First-principles data

Compound, System, Method, Remark, Energy of the heaped or upright form less the flat-lying form [eV]
supported Ir_2 cluster on bare α-Al₂O₃(0001), before reaction with the surface, HSE06+D3(BJ)//r²SCAN+rVV10, "the same calculation in r2SCAN+rVV10 missed its lab check; the heaped form may be barely stable, or a saddle; the flat form isn't level", 0.80